Calculations on ZnPt(CN)₄ (zinc tetracyanoplatinate) in P4₂/mcm with r2SCAN meta-GGA yield a misfit strain for the best symmetry-preserving match to Ge(001) of 5.9 %.